Simulation summary

Q: What does DFT-r2SCAN give for a (110)-oriented surface of MnCuSrSe3 [Cmcm, #63] (11.2 Å film)?
A: The net moment is 0.67 μB/atom.